strontium yttrium niobate (Sr$_{2}$YNbO$_{6}$) in C2/m, #12 by DFT (r2SCAN) (remark: doubtful) → harmonic average of the effective mass of holes over crystal directions 2.443 mₑ
CaMgTl$_{2}$I$_{6}$ in Pm, #6 by r2SCAN+rVV10 → harmonic average of the effective mass of holes over crystal directions 0.641 mₑ, maximum zone-centre vibrational frequency of the computational cell 215.7 cm-1, ΔE$_{mix}$ vs. P21/m CaTlI$_{3}$ and P21/m MgTlI$_{3}$ 5.816 meV atom⁻¹
MgCdZnTe$_{2}$Se in C2, #5 by DFT (r2SCAN) → harmonic average of the effective mass of holes over crystal directions 0.340 mₑ, maximum zone-centre vibrational frequency of the computational cell 291.6 cm-1, ΔE$_{mix}$ vs. Imm2 MgCdZnSe$_{3}$ and Imm2 MgCdZnTe$_{3}$ 18.52 meV atom⁻¹
ordered MgInBr$_{0.5}$Cl$_{2.5}$ in I4/mmm, #139 by DFT-PBEsol → harmonic average of the effective mass of holes over crystal directions 0.706 mₑ, arithmetic mean of the Voigt and Reuss shear moduli 19.45 GPa, Young's modulus E in the Hill approximation 49.52 GPa, maximum zone-centre vibrational frequency of the computational cell 306.1 cm-1, Poisson's ratio (Hill) 0.273, longitudinal sound speed in the polycrystalline material 4.155 km/s
Ca2Sc2O5 in C2/m by LMBJ (remark: doubtful) → harmonic average of the effective mass of holes over crystal directions 1.621 mₑ
CdBeSSe in P-4m2, #115 by r2SCAN+D4 → harmonic average of the effective mass of holes over crystal directions 0.417 mₑ
InLaTe$_{2}$ in R3m, #160 by vdW-DF2 → harmonic average of the effective mass of holes over crystal directions 0.335 mₑ
Ba$_{3}$La$_{4}$S$_{9}$ in R3, #146 by DFT-PBEsol (remark: doubtful) → harmonic average of the effective mass of holes over crystal directions 1.068 mₑ
LiVSe$_{3}$ in Cm, #8 by optB88-vdW → harmonic average of the effective mass of holes over crystal directions 1.240 mₑ, arithmetic mean of the Voigt and Reuss shear moduli 8.36 GPa, Young's modulus E in the Hill approximation 22.52 GPa, Poisson's ratio (Hill) 0.348, longitudinal sound speed in the polycrystalline material 3.034 km/s
KNaLiSb in R3m, #160 by DFT-PBEsol (remark: doubtful: the gap is so narrow that the bands may be inverted) → harmonic average of the effective mass of holes over crystal directions 0.491 mₑ
strontium aluminum tantalate (Sr$_{2}$AlTaO$_{6}$) in C2/m, #12 by DFT-PBEsol (remark: doubtful) → harmonic average of the effective mass of holes over crystal directions 1.177 mₑ
ordered Si$_{0.25}$Ge$_{0.75}$SSe in P1, #1 by DFT-PBEsol (remark: doubtful) → harmonic average of the effective mass of holes over crystal directions 0.738 mₑ
KAlS$_{2}$ in I-42d, #122 by DFT (r2SCAN) (remark: doubtful) → harmonic average of the effective mass of holes over crystal directions 1.315 mₑ
CaCdZnS$_{3}$ in Cm, #8 by MS0 → harmonic average of the effective mass of holes over crystal directions 0.704 mₑ
CsRbK$_{2}$ZnSb$_{2}$ in R3m, #160 by DFT (LDA) → harmonic average of the effective mass of holes over crystal directions 1.178 mₑ, arithmetic mean of the Voigt and Reuss shear moduli 3.88 GPa, Young's modulus E in the Hill approximation 10.66 GPa, c$_{11}$ 21.99 GPa, c$_{12}$ 8.63 GPa
ordered Cd$_{0.5}$Zn$_{0.5}$S$_{0.75}$Se$_{0.25}$ in Pmm2, #25 by TASK → harmonic average of the effective mass of holes over crystal directions 0.473 mₑ
ordered Zn$_{0.5}$Cd$_{0.5}$P$_{2}$ in Pc, #7 by BEEF-vdW → harmonic average of the effective mass of holes over crystal directions 0.610 mₑ, maximum zone-centre vibrational frequency of the computational cell 452.1 cm-1, ΔE$_{mix}$ vs. Pna21 CdP$_{2}$ and Pna21 ZnP$_{2}$ 15.51 meV atom⁻¹
SrCa$_{2}$I$_{6}$ in P-6, #174 by DFT (LDA) (remark: doubtful) → harmonic average of the effective mass of holes over crystal directions 0.764 mₑ
ordered Sn$_{0.5}$SiGe$_{1.5}$N$_{4}$ in Pm, #6 by HSEsol+SOC → harmonic average of the effective mass of holes over crystal directions 1.365 mₑ, ΔE$_{mix}$ vs. Pm SnSi$_{5}$N$_{8}$ and Pm SnGe$_{5}$N$_{8}$ -3.399 meV atom⁻¹
CaMg$_{2}$N$_{2}$O$_{8}$ in P-3, #147 by DFT-PBEsol (remark: doubtful) → harmonic average of the effective mass of holes over crystal directions 3.344 mₑ
GaAl$_{4}$N$_{2}$P$_{3}$ in I-4m2, #119 by rSCAN (remark: doubtful: the gap is so narrow that the bands may be inverted) → harmonic average of the effective mass of holes over crystal directions 0.309 mₑ
BeZnSeTe in P3m1 by DFT (LDA) → harmonic average of the effective mass of holes over crystal directions 0.322 mₑ
Na2ScGaS4 in I-4 by DFT-PBEsol → harmonic average of the effective mass of holes over crystal directions 2.814 mₑ, arithmetic mean of the Voigt and Reuss shear moduli 5.69 GPa, Young's modulus E in the Hill approximation 15.99 GPa, c$_{11}$ 64.94 GPa, c$_{12}$ 29.57 GPa
ordered AgInS$_{0.5}$Se$_{1.5}$ in C2, #5 by r2SCAN+rVV10 → harmonic average of the effective mass of holes over crystal directions 0.225 mₑ
CuAg$_{2}$Al$_{3}$O$_{6}$ in C2/m, #12 by DFT (r2SCAN) (remark: doubtful) → harmonic average of the effective mass of holes over crystal directions 3.021 mₑ
SrLiAs in P63/mmc by PBEsol+D3(BJ) → harmonic average of the effective mass of holes over crystal directions 0.190 mₑ, arithmetic mean of the Voigt and Reuss shear moduli 40.60 GPa, Young's modulus E in the Hill approximation 94.95 GPa, c$_{11}$ 112.6 GPa, c$_{12}$ 18.72 GPa
K4Na2Li2Te3Se in Fmm2 by r2SCAN+D4 (remark: doubtful) → harmonic average of the effective mass of holes over crystal directions 0.814 mₑ
SrAgCO3F in P-6m2 by DFT (LDA) (remark: doubtful) → harmonic average of the effective mass of holes over crystal directions 1.689 mₑ
LiLaTe$_{2}$ in P-3m1, #164 by DFT-PBEsol → harmonic average of the effective mass of holes over crystal directions 0.488 mₑ, arithmetic mean of the Voigt and Reuss shear moduli 19.19 GPa, Young's modulus E in the Hill approximation 47.56 GPa, c$_{11}$ 61.03 GPa, c$_{12}$ 21.69 GPa
ScVO4 in Cmcm by DFT-PBEsol (remark: doubtful) → harmonic average of the effective mass of holes over crystal directions 1.920 mₑ
ordered SnGe$_{1.5}$Si$_{0.5}$N$_{4}$ in R3m, #160 by mBJ (remark: doubtful) → harmonic average of the effective mass of holes over crystal directions 1.614 mₑ
Cs$_{3}$F$_{2}$Cl in P-3m1, #164 by DFT (r2SCAN) (remark: doubtful) → harmonic average of the effective mass of holes over crystal directions 4.280 mₑ